First-principles data

At the detailed balance with unit sticking on rev-vdW-DF2 level, CH2CCH2 adsorbed on Al-terminated NiAl(100) (remark: this method missed its lab check on binding energies) shows a log10 of the desorption rate constant in s⁻¹ (200 °C) of -11.8, a log10 of the desorption rate constant in s⁻¹ (300 °C) of -6.7 and a log10 of the desorption rate constant in s⁻¹ (400 °C) of -3.1. According to detailed balance with unit sticking on r2SCAN+rVV10//rev-vdW-DF2, the AlH2Cl adsorbate on the Al/Ru-terminated RuAl(110) facet (remark: the same calculation in rev-vdW-DF2 missed its lab check on binding energies; the slab's lower magnetic state isn't used) has a log10 of the desorption rate constant in s⁻¹ (200 °C) of -29.3, a log10 of the desorption rate constant in s⁻¹ (300 °C) of -21.4 and a log10 of the desorption rate constant in s⁻¹ (400 °C) of -15.9. At the detailed balance with unit sticking on RPBE//rev-vdW-DF2 level, H2O adsorbed on Al/Cu-terminated η2-CuAl(001) (axes b < c < a) (remark: the same calculation in rev-vdW-DF2 missed its lab check on binding energies) shows a log10 of the desorption rate constant in s⁻¹ (200 °C) of 11.8, a log10 of the desorption rate constant in s⁻¹ (300 °C) of 12.4 and a log10 of the desorption rate constant in s⁻¹ (400 °C) of 12.8. At the detailed balance with unit sticking on r2SCAN+rVV10//rev-vdW-DF2 level, Al(EtCp)(CH3)2 adsorbed on Al-terminated Ni2Al3(10-11) (remark: the same calculation in rev-vdW-DF2 missed its lab check on binding energies; an adsorbate's ring lies on the surface, and has nearly left its metal) shows a log10 of the desorption rate constant in s⁻¹ (200 °C) of -3.5, a log10 of the desorption rate constant in s⁻¹ (300 °C) of 0.4 and a log10 of the desorption rate constant in s⁻¹ (400 °C) of 3.1.